Computed values

At the PBEsol level, a neutral missing Al atom (VAl) (site 2 of 5) in titanium aluminide (TiAl) [P3m1] (40-site supercell, μ_Al at the Al-rich limit) shows an E_f of 1.12 eV. According to PBEsol, the (10-10) surface of MnCoGe [P-62m] (10.5 Å film) has a surface energy γ of 2.24 J m⁻². According to HSE06, InAsO4 [I41/amd] has a mean atomic volume of 12.1 Å3/atom. At the r2SCAN level, Sr5SnSe6 [C2/m] shows a lattice parameter a of 7.652 Å, a b-axis lattice constant of 13.25 Å, a cell length c of 7.650 Å, a density ρ of 4.680 g/cm³, a mean distance to the closest neighbouring atom of 3.106 Å and a lattice parameter β (conventional cell) of 109.5 degrees. According to PET-OMAD-S (machine-learned potential), the (110) surface plane of Au₇Ag₂In₂ intermetallic [C2/m] (18.6 Å thick film) has a surface energy γ of 0.97 J m⁻². According to r2SCAN+D3(BJ), TaVMo₂O₁₁ (tantalum vanadium molybdenum oxide) [R3m] has a heat of formation of -2.38 eV atom⁻¹. According to HSE06, CsGeBiBr₆(112̄0) [P312] (7.3 Å thick film) has a computed Eg of 3.56 eV. According to r2SCAN, the (001) surface plane of Ti₅NbZn₆ intermetallic [Immm] (11.9 Å thick film) (remark: doubtful) has a work function of 3.81 eV.